Calculated properties

Compound  Symmetry  Case  Functional  Result
indium triiodide  -  freestanding sheet  HSE06@PBE  conduction band minimum below the vacuum level 4.27 eV
Fe4Co3Pd  Im-3m  -  DFT-LDA  lattice parameter along the a axis 5.645 Å; ρ 9.355 g/cm3; avg. NN distance r$_{NN}$ 2.444 Å; minimum distance from Fe to its nearest neighbors 2.444 Å; distance from Fe to its farthest first-shell neighbor 2.444 Å